First-principles data

Compound	Space group	Case	Functional	N(E) within ~0.4 eV of E_F [states/eV per atom]
ZrAu3Al2	P63/mmc	Pt substituting for Au (11-fold site), 1 in 18	r2SCAN-L	0.424
ZrLaGe	P4/nmm, tetragonal	-	vdW-DF3-opt2	1.248